DFT results

ScInTe2 (space group P63/mmc, hexagonal); HSE06 (remark: without LO-TO splitting); ω_max(Γ): 258 1/cm
IrSnTe4 (space group C2/m, monoclinic); PBEsol (remark: without LO-TO splitting); ω_max(Γ): 169 1/cm
Cs3K2AuSb2 (space group R-3m, rhombohedral); r2SCAN (remark: without LO-TO splitting); ω_max(Γ): 160 1/cm
L12 TaRh3; PET-OMat-S (machine-learned potential) (remark: without LO-TO splitting); ω_max(Γ): 219 1/cm
InGaSe2 (space group I4/mcm), on the lattice of InGaTe2; r2SCAN (remark: without LO-TO splitting); ω_max(Γ): 249 1/cm
CoTe (space group P63/mmc, hexagonal); PBEsol (remark: without LO-TO splitting); ω_max(Γ): 246 1/cm
ordered GaP0.2Sb0.8 (space group Imm2, orthorhombic); PBEsol (remark: without LO-TO splitting); ω_max(Γ): 339 1/cm
CuRh2Pt (space group I4/mmm); MACE-MPA-0 (machine-learned potential) (remark: without LO-TO splitting); ω_max(Γ): 194 1/cm